Sc$_{6}$P$_{5}$S (C2/m, monoclinic) | r²SCAN | ε$_{2}$^inter(3 eV) 11 | ε$_{2}$^inter(5 eV) 9.3
Sc$_{4}$PS$_{3}$ (Cmmm, orthorhombic) | r²SCAN | ε$_{2}$^inter(3 eV) 3.5 | ε$_{2}$^inter(5 eV) 6.5
MgRhZn (Amm2) | r²SCAN | ε$_{2}$^inter(0.5 eV) 35 | ε$_{2}$^inter(0.75 eV) 22 | ε$_{2}$^inter(1 eV) 30 | ε$_{2}$^inter(1.25 eV) 29 | ε$_{2}$^inter(1.5 eV) 27 | ε$_{2}$^inter(2 eV) 17
Ir$_{2}$TiZr$_{2}$ (Immm, orthorhombic) | r²SCAN | ε$_{2}$^inter(3 eV) 17 | ε$_{2}$^inter(5 eV) 11
Pd6PtAu5 (Immm) | r²SCAN | ε$_{2}$^inter(0.5 eV) 93 | ε$_{2}$^inter(0.75 eV) 53 | ε$_{2}$^inter(1 eV) 38 | ε$_{2}$^inter(1.25 eV) 30 | ε$_{2}$^inter(1.5 eV) 24 | ε$_{2}$^inter(2 eV) 16
Ir$_{2}$RhFe$_{5}$ (I4/mmm, tetragonal) | r²SCAN | ε$_{2}$^inter(0.5 eV) 69 | ε$_{2}$^inter(0.75 eV) 60 | ε$_{2}$^inter(1 eV) 36 | ε$_{2}$^inter(1.25 eV) 28 | ε$_{2}$^inter(1.5 eV) 21 | ε$_{2}$^inter(2 eV) 22
Rh$_{6}$WNb (P-6m2, hexagonal) | r²SCAN | ε$_{2}$^inter(0.5 eV) 49 | ε$_{2}$^inter(0.75 eV) 38 | ε$_{2}$^inter(1 eV) 29 | ε$_{2}$^inter(1.25 eV) 29 | ε$_{2}$^inter(1.5 eV) 33 | ε$_{2}$^inter(2 eV) 43
Ca3CuZn3 (C2/m) | r²SCAN | ε$_{2}$^inter(0.5 eV) 99 | ε$_{2}$^inter(0.75 eV) 50 | ε$_{2}$^inter(1 eV) 30 | ε$_{2}$^inter(1.25 eV) 21 | ε$_{2}$^inter(1.5 eV) 17 | ε$_{2}$^inter(2 eV) 9.4
Cu2Au8Ga (C2/m) | r²SCAN | ε$_{2}$^inter(3 eV) 8.6 | ε$_{2}$^inter(5 eV) 5.1
AgPtSrBa (Amm2, orthorhombic) | r²SCAN | ε$_{2}$^inter(0.5 eV) 21 | ε$_{2}$^inter(0.75 eV) 15 | ε$_{2}$^inter(1 eV) 6.4 | ε$_{2}$^inter(1.25 eV) 9.6 | ε$_{2}$^inter(1.5 eV) 17 | ε$_{2}$^inter(2 eV) 9.3
BeRuTa (P-62m, hexagonal) | r²SCAN | ε$_{2}$^inter(0.5 eV) 6.4 | ε$_{2}$^inter(0.75 eV) 6.5 | ε$_{2}$^inter(1 eV) 7.5 | ε$_{2}$^inter(1.25 eV) 17 | ε$_{2}$^inter(1.5 eV) 29 | ε$_{2}$^inter(2 eV) 31
SrCa2Ni (Cmcm) | r2SCAN+rVV10 | ε$_{2}$^inter(3 eV) 4.3 | ε$_{2}$^inter(5 eV) 1.8
ZnCoZr$_{3}$ (C2/m, monoclinic) | r²SCAN | ε$_{2}$^inter(0.5 eV) 85 | ε$_{2}$^inter(0.75 eV) 62 | ε$_{2}$^inter(1 eV) 46 | ε$_{2}$^inter(1.25 eV) 38 | ε$_{2}$^inter(1.5 eV) 34 | ε$_{2}$^inter(2 eV) 23
Zn$_{2}$RhMg$_{8}$ (C2/m, monoclinic) | r²SCAN | ε$_{2}$^inter(3 eV) 8.7 | ε$_{2}$^inter(5 eV) 2.2
Ti3VGa2C2 (P3m1) | r²SCAN | ε$_{2}$^inter(3 eV) 15 | ε$_{2}$^inter(5 eV) 14
CuHf$_{4}$N$_{2}$ (Cmcm, orthorhombic) | r²SCAN | ε$_{2}$^inter(0.5 eV) 28 | ε$_{2}$^inter(0.75 eV) 30 | ε$_{2}$^inter(1 eV) 27 | ε$_{2}$^inter(1.25 eV) 23 | ε$_{2}$^inter(1.5 eV) 21 | ε$_{2}$^inter(2 eV) 15